First-principles data

According to DFT-PBEsol, monoclinic CdSb$_2$ (P2$_1$/m, no. 11) (remark: doubtful) has a density of states within about 0.2 eV of the Fermi energy of 0.385 states/eV per atom. According to PBE+U, CaFe2O4-type CaCo$_2$O$_4$ has a mean atomic volume of 10 Å³/atom. According to MS2, hexagonal ZrSeTe (P-6m2, no. 187) has a calculated band-gap energy of 0.0 eV. According to PBE+D3(BJ), orthorhombic AuBiCl$_4$ (Cmmm, no. 65) has a mean atomic volume of 29 Å³/atom.